Computed values

MACE-MPA-0 (machine-learned potential) gives Cu2NiCo [P4mm, No. 99] a lowest optical-branch frequency at the BZ center (negative for an imaginary mode) of 124.9 1/cm.
vdW-DF-cx predicts that 2H-WSe2 (under uniaxial strain of +1.6% in the [1-100] direction, other dimensions fixed) has a lowest optical-branch frequency at the BZ center (negative for an imaginary mode) of 18.60 1/cm.
rVV10 predicts that GeSSe [P3m1, No. 156] has a lowest optical-branch frequency at the BZ center (negative for an imaginary mode) of 103.4 1/cm.
MACE-MPA-0 (machine-learned potential) predicts that PtPb [P63/mmc] has a lowest optical-branch frequency at the BZ center (negative for an imaginary mode) of 66.49 1/cm.
r2SCAN predicts that ordered Sn0.25Si0.25Ge0.5 [I-42d, No. 122] (under uniaxial strain of +2% in the [001] direction) has a lowest optical-branch frequency at the BZ center (negative for an imaginary mode) of 72.80 1/cm.
PBE gives ordered SnSe0.2Te0.8 [I4/mmm, No. 139] a lowest optical-branch frequency at the BZ center (negative for an imaginary mode) of -66.22 1/cm.
PBE gives NbLaBa2O6 [Fm-3m, No. 225] a lowest optical-branch frequency at the BZ center (negative for an imaginary mode) of -136.8 1/cm, an ε_∞ (isotropic average) of 4.785, a directionally averaged long-wavelength refractive index of 2.188 and a n_e − n_o of 0.000.
r2SCAN gives MgCdSTe [P3m1] (+3% biaxial strain in the (0001) plane) a lowest optical-branch frequency at the BZ center (negative for an imaginary mode) of 43.63 1/cm.
PBE gives AgNaO [I4/mmm, No. 139] (under uniaxial strain of +1% in the [001] direction) a lowest optical-branch frequency at the BZ center (negative for an imaginary mode) of 54.50 1/cm, an ε_∞ (isotropic average) of 4.440 and a directionally averaged long-wavelength refractive index of 2.107.
GFN1-xTB (tight binding) predicts that MoSSe [P-3m1] (-1.5% biaxial strain in the (0001) plane) (remark: doubtful: it relaxed to a cell whose proportions differ from the given one's by over 8%) has a lowest optical-branch frequency at the BZ center (negative for an imaginary mode) of 19.33 1/cm.
MACE-MPA-0 (machine-learned potential) gives ordered PbS0.5Se0.5 [P4/mmm, No. 123] (under uniaxial strain of -2% in the [001] direction) a lowest optical-branch frequency at the BZ center (negative for an imaginary mode) of -48.39 1/cm.
MACE-MPA-0+D3(BJ) (machine-learned potential) gives ScAgO2 [I41/amd, No. 141] a lowest optical-branch frequency at the BZ center (negative for an imaginary mode) of -25.94 1/cm.